First-principles data

Task: estimate the rev-vdW-DF2 result for the conversion of surface-bound SiClN(C(CH3)(NCH(CH3)2))(CH(CH3)2) to surface-bound SiN(C(CH3)(NCH(CH3)2))(CH(CH3)2) plus one chlorine adatom on the nickel/silicon-terminated (111) face of NiSi.
Answer: d_TS(Si-Cl), breaking bond 2.40 Å, imaginary frequency of the transition state (magnitude, rigid slab) 94 cm⁻¹, net atomic Bader charges summed over the adsorbate in the transition state -1.50 e and zero-point energy contribution to the forward activation barrier -0.04 eV

Task: estimate the rev-vdW-DF2 result for the elementary step SiClCH3* + * → SiCH3* + Cl* on Mo(110) (remark: the saddle is mainly another motion than the bond's breaking).
Answer: d_TS(Si-Cl), breaking bond 2.24 Å, imaginary frequency of the transition state (magnitude, rigid slab) 60 cm⁻¹, net atomic Bader charges summed over the adsorbate in the transition state -0.46 e and zero-point energy contribution to the forward activation barrier -0.02 eV

Q: What does rev-vdW-DF2 give for the elementary step SiCl2(CH3)2* + * → SiCl(CH3)2* + Cl* on Ru(0001)?
A: The d_TS(Si-Cl), breaking bond is 2.40 Å, the imaginary frequency of the transition state (magnitude, rigid slab) is 127 cm⁻¹, the net atomic Bader charges summed over the adsorbate in the transition state is -0.09 e and the zero-point energy contribution to the forward activation barrier is -0.03 eV.

Task: estimate the rev-vdW-DF2 result for the reaction SiCl2OCH(CH3)2* → SiClOCH(CH3)2* + Cl* on Si-terminated C49-TiSi2(021) (axes a < c < b) (remark: the barrier may be too low, as DFT didn't follow the whole path).
Answer: d_TS(Si-Cl), breaking bond 2.62 Å, imaginary frequency of the transition state (magnitude, rigid slab) 114 cm⁻¹, net atomic Bader charges summed over the adsorbate in the transition state -0.89 e and zero-point energy contribution to the forward activation barrier -0.05 eV